Simulation summary

wurtzite aluminum nitride (space group P6$_{3}$mc, no. 186), C–Mg complex (C$_{\mathrm{N}}$–Mg$_{\mathrm{Al}}$), charge +1, spin 1/2, about C1 symmetry, nucleus: N with 1 C at 1.59 Å and 3 Al at 1.83 to 1.99 Å, 1.59 Å from the atom with the most spin
functional: HSE
remark: this charge is never the stable one
isotropic hyperfine parameter A$_{iso}$ of ¹⁴N: 2.10 MHz
dipolar hyperfine coupling T of ¹⁴N (A∥ = A$_{iso}$ + 2T): 5.06 MHz
¹⁴N quadrupole coupling constant e²qQ/h: 4.34 MHz
EFG asymmetry parameter η: 0.29
Voronoi spin population of the atom: 0.082 electrons
PAW-sphere s spin population of the atom: 0.002 electrons